First-principles data

[rev-vdW-DF2] reaction 11 Al3Ti(s) + Ti(CH3CH(CH3)O)4(g) → 4/3 Al2O3(s) + 12 TiC(s) + 91/3 Al(s) + 14 H2(g) (remark: this method missed its lab check, putting depositions too far uphill): reaction energy (electronic) = -8.76 eV, ΔG at 200 °C with each gas at 1 bar = -19.24 eV, ΔG at 300 °C with each gas at 1 bar = -20.73 eV, ΔG at 400 °C with each gas at 1 bar = -22.24 eV
[ωB97M-V/SMD//B3LYP-D4] Ga–N bond rupture by aqueous OH⁻ attack on the [Ga(OH)3–NH2]⁻ cluster used to model GaN in alkali, with 3 extra water molecules treated explicitly, 1 mol L⁻¹ etchant, via hydrolysis (remark: this method missed its lab check; continuum solvation is poor at so high a charge; includes the metal's uptake of water; the metal may hold too few waters): Gibbs free energy of association of the separated reactants into the reactant complex at 25 °C = 7.3 kJ/mol, transition-state Gibbs energy with respect to the separated reactants (Ga–N scission, 25 °C) = 14.2 kJ/mol, relative free energy of the product complex (PC) at 25 °C, with the sum of the isolated reactants set to zero = -1.3 kJ/mol
[RPBE//rev-vdW-DF2] the reaction CCHCHCHC* → CHCHCHC* + C* on Al-terminated γ-TiAl(110): Ea from the adsorbed reactant = 1.61 eV
[r2SCAN] amorphous In-Ga oxide (In:Ga = 1:1), O atom (bonded to 3 In and 1 Ga; 2.67 Å from the defect) at an O vacancy holding one H (charge +1; as H on metal; the missing O was bonded to 3 In and 1 Ga; nearest metals Ga at 1.9 Å, In at 2.2 Å, In at 2.5 Å, In at 2.8 Å and In at 3.2 Å) (remark: such values missed their lab check; a learned potential made the glass): ¹⁷O C_Q = -1.40 MHz, EFG asymmetry parameter η = 0.79
[r2SCAN] the Σ3 (77-8)/(-1-14)[1-10] asymmetric tilt grain boundary in bcc Mo (remark: this method missed its lab check): grain boundary energy = 0.998 J/m2, excess volume per unit area = 0.10 Å
[r2SCAN] amorphous phase of InGaZnO4 (3 K/ps quench), Ga atom (bonded to 4 O; 3.82 Å from the defect) at an O vacancy (charge +2; the missing O was bonded to 3 In; nearest metals In at 2.3 Å, In at 2.6 Å, In at 2.7 Å, Ga at 2.8 Å and Ga at 3.1 Å) (remark: such values missed their lab check; a learned potential made the glass; the sign means little, as η is near 1): C_Q (e²qQ/h) of ⁷¹Ga = 14.6 MHz, EFG asymmetry parameter η = 0.92
[transition-state theory on r²SCAN+rVV10] bare amorphous HfO2 surface, etch step CF3I(g) → CF3 (on 1 Hf and 1 O) + I (on 1 Hf) (CF3I breaking its C-I bond), surface unit cell of 1.19 nm² (remark: not checked against measurements; one patch of a glass that a learned potential made): log10 of the rate per empty site in s⁻¹ for gas-phase reactant at 1 Torr crossing the barrier at 250 °C = -7.2, log10 of the rate per empty site in s⁻¹ for gas-phase reactant at 1 Torr crossing the barrier at 600 °C = -3.6, log10 k (k in s⁻¹) at 25 °C, starting from the adsorbed state = -17.0, log10 k (k in s⁻¹) at 250 °C, starting from the adsorbed state = -4.4, log10 k (k in s⁻¹) at 600 °C, starting from the adsorbed state = 2.4
[harmonic transition-state theory on rev-vdW-DF2] formation of Ta(NH)F3* and HF* from Ta(NH)F4* and H* on the nitrogen-terminated (10-11) facet of ε-TaN (remark: this method missed its lab check on barriers; only an estimate, as no saddle converged; a reactant or product has no intact minimum): log10 k_fwd (s⁻¹ per site, unit coverages) at 200 °C = -13.2, log10 k_fwd (s⁻¹ per site, unit coverages) at 300 °C = -8.4, log10 k_fwd (s⁻¹ per site, unit coverages) at 400 °C = -5.1
[HSE06 on r²SCAN geometries] amorphous indium-gallium oxide (1:5 In:Ga), O atom (bonded to 3 Ga; 2.96 Å from the defect) at interstitial H (charge -1; as a hydroxyl; nearest metals Ga at 2.5 Å, Ga at 2.5 Å, Ga at 2.7 Å, Ga at 3.0 Å and Ga at 3.1 Å) (remark: such values missed their lab check; a learned potential made the glass; metals trap two of the electrons, and in HSE06 such forms are almost never as stable as charge +1; includes a lasting rearrangement of the glass; the sign means little, as η is near 1): ¹⁷O C_Q = -4.25 MHz
[r²SCAN on r²SCAN+rVV10 geometries] Cl-terminated Si(100)-(2×1) (one Cl per dimer atom), Ga atom (in C4H10Ga; bonded to 2 C, and to Cl of the surface) of reacted GaEt3 (split into C4H10ClGa (with Cl from the slab, with no bond to the surface) and C2H5 (on Si)), adsorbate coverage of 0.85 per nm² (remark: other products may be lower): ground-state Bader charge of Ga = 1.29 e, Bader charge on Ga in the core-hole state, including the charge of the hole = 1.55 e, Bader electrons gained by the adsorbate upon core-hole creation (overestimates the charge transfer) = 0.28
[r²SCAN+rVV10] F/AlN(10-10) with 2.2 F atoms nm⁻² adsorbed on the originally clean surface, surface unit cell of 0.93 nm² (remark: from a provisional projection): pre-modification mean ICOHP of the back bonds to N that survive, at surface Al that becomes bonded to 1 added F = -6.41 eV, final-state average ICOHP of the unbroken back bonds to N of surface Al atoms having 1 added F neighbors = -5.52 eV
[r2SCAN] a-Ga2O3, O atom (neighbours Ga at 1.87 Å (which has 4 O), Ga at 1.91 Å (4 O), Ga at 1.94 Å (4 O); 2.06 Å from the defect) at an O vacancy (charge +2; the missing O was bonded to 3 Ga; nearest metals Ga at 1.9 Å, Ga at 2.0 Å, Ga at 2.1 Å, Ga at 2.7 Å and Ga at 2.9 Å) (remark: such values missed their lab check; a learned potential made the glass): ¹⁷O C_Q = 6.89 MHz, EFG asymmetry parameter η = 0.18
[ωB97X-D3(BJ)] metathesis reaction HfCl4 + AlI3 → HfCl3I + AlClI2 in the gas phase: ΔS_rxn at 298 K and 1 bar = 20.0 J/(mol K), reaction zero-point energy change ΔE_ZPE = 0.2 kJ/mol
[PBEsol ΔSCF on HSE06 geometries] SiO2/Si(111), O atom (bonded to 2 Si at 1.62 to 1.64 Å with an angle of 140°; 2.6 Å from the defect's centre; 5.1 Å into the amorphous SiO2 from the interface) at an O vacancy (charge 0; 5.6 Å into the amorphous SiO2 from the interface) in a stack (remark: atoms' shifts narrowly missed their lab check; one small model of the interface): XPS binding-energy shift of O 1s from the same atom's defect-free value = -0.33 eV, initial-state O 1s binding energy shift relative to the same atom in the defect-free structure = -0.09 eV, core-hole screening contribution to the O 1s shift with respect to the same atom in the absence of the defect = -0.24 eV
[RPBE-D3//r²SCAN+rVV10] TiCl4 adsorbed on amorphous Al2O3 with 7.2 OH per nm², coverage 0.90 per nm², intact (remark: not checked against measurements; one small patch, and a learned potential made the glass; the surface is metastable, as it has a lower form): adsorption energy (negative if bound) = -1.27 eV
[ωB97X-D3(BJ)] gaseous BH(OMe)2, name: dimethoxyborane: center–ligand internuclear distance R(B–H) = 1.200 Å, center–ligand internuclear distance R(B–O) = 1.357 Å, min ∠H-B-O = 118 °, maximum H–B–O valence angle = 122 °, θ_O-B-O = 120 °
[HSE06] oxygen vacancy in Pt(111)/a-Al2O3/Pt(111) stack, in amorphous Al2O3, 5.6 Å from the outermost electrode layer at interface 1, site with 4 Al nearest neighbours, areal density 9.9×10¹³ cm⁻² (remark: one site in one model; the defect moves or rebonds away from this site; only metastable here; includes a wider rearrangement of the stack; a lone defect's would differ; run without spin; not checked against measurements): formation energy at the metal gate Fermi level, chemical potential from O2 molecules = 4.34 eV, scavenging energy for moving this site's O to an interstitial site inside the electrode (negative = favourable) = 5.19 eV, ΔE for O transfer from this site to the nearest interface (negative = exothermic) = 3.53 eV
[optB86b-vdW on r²SCAN geometries] tantalum heminitride (Ta2N) in P-31m, Li diffusion by exchange with a vacancy, occupying the Ta lattice site, associated with a missing Ta atom (remark: not checked against measurements; activation energies built on it missed their lab check): Em in the (001) plane = 3.44 eV, upper limit on the migration energy for diffusion in all three dimensions = 3.84 eV, highest saddle-point energy for solute jumps, relative to the most stable solute–vacancy pair = 1.37 eV
[CCSD(T)//ωB97X-D3(BJ)] dissociative attachment process e + WCl2(NH2) → Cl + WCl(NH2)⁻ in the gas phase (remark: not checked against measurements): thermochemical threshold at 0 K = 3.19 eV
[PBEsol on rescaled r²SCAN geometries (VASP)] aluminum monophosphide (AlP) in F-43m, germanium replacing phosphorus at the intrinsic stacking fault on the (111) plane, defect charge of -1 (remark: not checked against measurements; uncertain by about 0.005 eV from the potential step across the fault): dopant segregation energy at the site closest to the fault plane, taken from the side of the polar fault with the lower dopant energy, negative values meaning segregation is favored = 0.008 eV, dopant segregation energy at the most favorable site near the fault, taken from the side of the polar fault with the lower dopant energy, negative values meaning segregation is favored = -0.009 eV
[PBE0-D3(BJ)/SMD//B3LYP-D4 with no outer waters] aqueous half-reaction [MoF(OH)4(H2O)]⁻ + H⁺ + e⁻ ⇌ [MoF(OH)3(H2O)2]⁻ (remark: the same calculation in ωB97M-V/SMD missed its lab check; the method's mean absolute error on like measurements is 0.38 V): standard reduction potential vs. SHE = -0.61 V
[ωB97X-D3(BJ)] gas-phase reaction Al(CH3CH(CH3)O)(CH3)2 + Si(OCH3)(OSiH3)3 → Al(OSi(OSiH3)3)(CH3)2 + CH3CH(CH3)OCH3, second reactant: a molecular model of a methoxy group; surface modeled: silica: distance between the newly bonded C and O atoms in the second product = 1.41 Å, Mayer bond order of the second product's new carbon–oxygen bond = 0.94, Hirshfeld partial charge on C at the reaction center of the second product = -0.04 e
[LDA on r²SCAN+rVV10 geometries] a free-standing (112) film of 8 cation layers cut from tetragonal (P42/nmc) Hf0.5Zr0.5O2, indexed on a 3.6 × 3.6 × 5.2 Å cell, Hf and Zr in alternate planes, with 5 H2O taken up on each face per 37 Å² cell (remark: not checked against measurements; the film left that phase as it relaxed, and what it became depends on the search; some molecules are loosely bound and turn easily; sensitive to the arrangement of H): magnitude of the vacuum potential step across the slab = 0.01 eV
[PBE0-D3(BJ)] the gas-phase reaction SiF3(SMe) → SiF3 + SMe: R(Si-S_LG) in the reactant, LG = leaving group = 2.080 Å, total Mayer-Wiberg bond order to the leaving ligand = 1.01, inverse compliance constant of the breaking bond = 295 N/m, Σq_Bader over the atoms of the leaving ligand, reactant state = -0.65 e, vertical electronic dissociation energy (unrelaxed fragments) = 391 kJ/mol